Calculated properties

titanium(III) nitride (Fm-3m), in shear on (110) along [1-10], other stresses relaxed
functional: r2SCAN meta-GGA
remark: past the first instability in r2SCAN
energy increase ΔE relative to the unsheared crystal at 14% shear strain: 127.7 meV per atom
energy increase ΔE relative to the unsheared crystal at 17.5% shear strain: 187.5 meV per atom
energy increase ΔE relative to the unsheared crystal at 21% shear strain: 249.4 meV per atom
energy increase ΔE relative to the unsheared crystal at 24.5% shear strain: 310.6 meV per atom